Task: estimate the r2SCAN result for an In atom (bonded to 5 O; to 6 O without the defect; 2.65 Å from the defect) at an O vacancy holding one H (charge -1; as H on metal; the missing O was bonded to 2 In and 2 Zn; nearest metals Zn at 1.7 Å, Zn at 1.9 Å, In at 2.7 Å, In at 2.7 Å and Ga at 3.2 Å) in a-InGaZnO4 cooled at a rate of 270 × 10¹² K/s (remark: not checked against measurements; a learned potential made the glass; metals trap two of the electrons, and in HSE06 such forms are almost never as stable as charge +1; includes a lasting rearrangement of the glass; without the cell's charged background, about 0.2 eV higher per unit of positive charge; with the core hole its sign may differ).
Answer: initial-state In 1s core-level shift (CLS) from the mean In binding energy in the defect-free film 0.17 eV and initial-state In 1s core-level binding energy shift relative to the same atom in the defect-free structure 0.17 eV